Calculated properties

Sn3GeSi2N8 (space group Pm), +2% biaxial strain parallel to (001) by DFT (PBE) -> electron band mass 0.21 m_e
K2OsI5Br (space group I4mm) by DFT (PBE) -> density 4.568 g/cc, average distance from each atom to its closest neighbor 2.939 Å, a 8.121 Å, c lattice constant 10.83 Å, average distance from the I site to its first coordination shell 2.712 Å
HfTa4C5 (space group Immm), [001] axis strained uniaxially by -0.5% by r2SCAN meta-GGA -> a 3.183 Å, b lattice parameter 4.505 Å, c lattice constant 15.81 Å, density 14.10 g/cc, average distance from each atom to its closest neighbor 2.233 Å, shortest center-to-vertex distance in the C coordination polyhedron 2.226 Å
SnSi5 (space group P3m1), +2.4% biaxial strain in the (0001) plane by r2SCAN meta-GGA -> lowest optical phonon frequency at Γ (imaginary shown as negative) 72.95 cm-1